Q: What does PBEsol give for a random distribution of P on the Mo sublattice of cubic Mo (Im-3m, no. 229) (c = 6.0/100 per lattice site)?
A: The shortest P–P distance is 3.04 Å, the shortest P–Mo distance is 2.46 Å and the shortest Mo–Mo distance is 2.60 Å.

Task: estimate the PBEsol result for a random distribution of P on the W sublattice of cubic W (Im-3m, no. 229) (c = 3.0/100 per lattice site).
Answer: shortest P–P distance 3.11 Å, shortest P–W distance 2.51 Å and shortest W–W distance 2.69 Å